Simulation summary

compound, space group, case, method, result
C5H8Te3, C2/c, -, revM06, calculated E_gap 3.1 eV
GdBi2O4Cl, P4/mmm, -3% biaxial strain in the (001) plane, r2SCAN, largest single-site spin moment (m_max) 6.876 Bohr magnetons; total energy per atom referenced to zero strain 24.84 meV/atom; mean in-plane normal stress in the tension-positive convention -8.034 GPa